Calculated properties

Formula  Space group  System  Method  d_min(Al–S), q = 0 [Å]  Distance of the Al atom from the lattice site, charge 0 [Å]  d_min(Al–S), q = -1 [Å]  Distance of the Al atom from the lattice site, charge -1 [Å]  d_min(Al–S), q = -2 [Å]  Distance of the Al atom from the lattice site, charge -2 [Å]
3R-molybdenum(IV) sulfide  R3m, no. 160  molybdenum-site aluminum (AlMo)  DFT-HSE06  2.39  0.01  2.38  0.01  2.35  0.02